We ran DFT-PBEsol on the (10-10) surface of Mg4Au3As in R-3m (6.7 Å film) and found that its surface energy is 0.9 J/m². When an indium substitutional on silicon in orthorhombic Ba<sub>2</sub>O<sub>4</sub>Si (1 of 4 replaced) is calculated with vdW-DF-cx (remark: doubtful: it includes the strain energy of another functional's geometry), the substitution energy is 8.0 eV. We ran rSCAN on As<sub>4</sub>Ga<sub>2</sub>SiZn in #121 and found that its hole mass (harmonic mean over directions) is 0.183 m_e. We ran DFT-r2SCAN on Au substituting for Zn (5-fold site) in Ba2MgZn3Ga4 in C222 (1 in 9) and found that its substitution energy is -0.7 eV. We ran DFT-PBEsol on a manganese substitutional on iridium in Al<sub>3</sub>Co<sub>2</sub>Ir in #123 (1 of 4 replaced) and found that its lattice constant a is 2.874 Å, its lattice constant c is 8.652 Å, its mean distance from the doped site to its 14 nearest neighbours is 2.690 Å and its change in volume per atom is -0.765 %. We ran MACE-MPA-0 (machine-learned potential) on Ge<sub>2</sub>Ni<sub>2</sub>PdSi in #99 and found that its bulk modulus is 118 GPa. We ran BLYP on the (110) surface of Nb2MnPd in P4/mmm (4.1 Å film) and found that its density of states within about 0.2 eV of the Fermi level is 1.077 states/eV per atom. When a neutral oxygen-site vacancy (next to 1 Mn, 1 Rh and 1 Te) in MnO<sub>8</sub>Rh<sub>2</sub>Te in #10 (24 atoms per supercell, pure elements as reference) is calculated with DFT-HSE06 (remark: doubtful: it includes the strain energy of another functional's geometry), the formation energy is 2.1 eV. We ran DFT-r2SCAN on the (0001) surface of VPd3 in P63/mmc (8.8 Å film) and found that its density of states within about 0.2 eV of the Fermi level is 0.814 states/eV per atom, its spin polarisation near the Fermi level is 46.55 % and its largest spin moment on one atom is 2.097 μB. When an iron substitutional on nickel (site 2 of 2) in α-MoNiO<sub>4</sub> (1 of 4 replaced) is calculated with OFR2, the net spin moment of the cell is 10 μB and the largest spin moment on one atom is 3.564 μB. When a titanium substitutional on copper in triclinic CuO<sub>4</sub>W (1 of 4 replaced) is calculated with HISS (remark: not the ground state), the density of states within about 0.4 eV of the Fermi level is 0.000 states/eV per atom, the net spin moment of the cell is 1 μB and the largest spin moment on one atom is 0.829 μB. When AgBa<sub>2</sub>In<sub>2</sub>(0 1 0) in #12 (5.2 Å thick) is calculated with DFT-PBEsol, the work function is 2.5 eV. We ran DFT-HSE06 on a neutral zinc-site vacancy (6-fold site) in Ag<sub>5</sub>La<sub>3</sub>Zn<sub>6</sub> in #12 (simulation box of 28 atoms) and found that its density of states within about 0.4 eV of the Fermi level is 0.509 states/eV per atom. When a calcium substitutional on magnesium in MgNiP in #129 (1 of 16 replaced) is calculated with SG4, the density of states within about 0.4 eV of the Fermi level is 0.538 states/eV per atom. We ran DFT-r2SCAN on CaCu<sub>2</sub>Ga<sub>2</sub>Sc in #164 and found that its lattice constant a is 4.304 Å, its lattice constant c is 6.907 Å, its density is 5.269 g/cm³, its mean distance to the nearest neighbour is 2.665 Å and its shortest distance between two atoms is 2.486 Å. When GeMg<sub>2</sub>O<sub>4</sub> in #227 is calculated with rSCAN, the calculated widest gap near the Fermi level is 4.082 eV and the calculated gap between filled and empty levels is 4.082 eV. Experimentally, GeMg2O4 (spinel, Fd-3m) has an optical gap of 5.1 eV (film, spectroscopic ellipsometry). When FeOsRu<sub>2</sub>Ta<sub>12</sub> in #8 is calculated with r²SCAN+rVV10, the volume is 16 Å³ per atom. We ran DFT-r2SCAN on IrRhZnSi in F-43m and found that its volume is 13 Å³ per atom. We ran mBEEF on the (11-20) surface of ScSb in P63/mmc (4.1 Å film) and found that its electron affinity is 5.1 eV. We ran DFT-HSE06 on a palladium substitutional on aluminum in YAP (AlO<sub>3</sub>Y) (dopant: Pd, 12.5%) and found that its calculated widest gap near the Fermi level is 2.865 eV, its calculated gap between filled and empty levels is 2.458 eV, its net spin moment of the cell is 1 μB and its largest spin moment on one atom is 0.614 μB. When Al<sub>2</sub>Ga<sub>2</sub>NP<sub>3</sub>(0 1 0) in #8 (7.3 Å thick) is calculated with HISS, the calculated smallest direct gap is 2.791 eV. We ran HSE06+D3(BJ) on CuNi<sub>2</sub>S<sub>6</sub> in #12 and found that its volume is 16 Å³ per atom. We ran DFT-HSE06 on CdCoOS in #129 and found that its calculated band gap is 0.0 eV. We ran PET-MAD-S 1.6 (machine-learned potential) on CHf<sub>2</sub>Zn(10-10) in #194 (11.2 Å thick) and found that its surface energy is 2.4 J/m².